Within PET-OMat-S (machine-learned potential), a sheet of Mo3TeSe5 (remark: doubtful: the cell and its end members may not have kept one structure) is found to have a mixing energy relative to isostructural MoTe2 and MoSe2 sheets of 5.655 meV atom⁻¹.